Q: What does optB86b-vdW on r2SCAN geometries give for In substituting for Ta in Ta$_{4}$N$_{5}$ (I4/m, tetragonal) (chemical potentials bounded by the elemental phases or spontaneous vacancy formation, competing compounds not considered) (remark: not checked against measurements)?
A: The In impurity formation energy in the Ta-rich limit, referenced to bulk In is 4.78 eV and the In impurity formation energy in the N-rich limit, referenced to bulk In is 2.22 eV.

Task: estimate the RPBE on r2SCAN geometries result for Al substituting for Ti in TiSi (Pnma, orthorhombic) (remark: not checked against measurements).
Answer: solution energy of Al relative to bulk Al and bulk Ti 2.67 eV

Q: What does r2SCAN meta-GGA give for a substitutional Ca dopant in Zr (P6$_{3}$/mmc, hexagonal) (remark: not checked against measurements)?
A: The Ca defect formation energy (reference: elemental bulk Ca) is 1.07 eV.

Task: estimate the RPBE on r2SCAN geometries result for La substituting for Ta in TaSi$_{2}$ (P6$_{2}$22, hexagonal) (remark: not checked against measurements).
Answer: solution energy of La relative to bulk La and bulk Ta 3.78 eV